- bare TaN(100), cubic phase, distorted, reaction Hf(NMe2)4 → Hf(NMe2)3* + NMe2* (Hf(NMe2)4 = tetrakis(dimethylamido)hafnium) at a full inhibitor layer of ethanol (bound by EtOH → C2H5O* + ½ H2; 7.8 per nm²), less one molecule per cell,, 1.54 nm² cell, gas at 10 Pa: transition-state theory on optB88-vdW//r2SCAN+rVV10 (remark: not checked against measurements; a structure isn't fully relaxed; from a constrained structure, not a true saddle; its electronic state is in doubt; the final products' energy is unknown; the ideal slab's distortion is peculiar to this cell; the inhibitors move aside, over an unknown barrier; with estimated vibrations) log10 of net reaction events per site per second at 150 °C, disregarding competing reactions -45.0, log10 of net reaction events per site per second at 250 °C, disregarding competing reactions -37.7, log10 of net reaction events per site per second at 350 °C, disregarding competing reactions -32.7
- amorphous Al2O3 with 7.2 OH per nm², reaction [C6H5FN]* + MoCl5 → Cl* + [C6H5FN]MoCl4 at a full inhibitor layer of FC6H4NH2 (bound by FC6H4NH2 + OH* → C6H5NF* + H2O; 3.6 per nm²), 1.11 nm² cell, gas at 10 Pa: transition-state theory on r2SCAN+rVV10 (remark: not checked against measurements; from a constrained structure, not a true saddle; in the adsorbed product the ligand only bridges to the surface; one patch of a glass that a learned potential made; the adsorbed precursor is ionized, so this holds only at about one per cell; the constraint may raise the top; the slab has a lower form; with estimated vibrations) log10 of net reaction events per site per second at 250 °C, disregarding competing reactions -7.8, log10 of net reaction events per site per second at 400 °C, disregarding competing reactions -6.6, log10 of net reaction events per site per second at 550 °C, disregarding competing reactions -5.8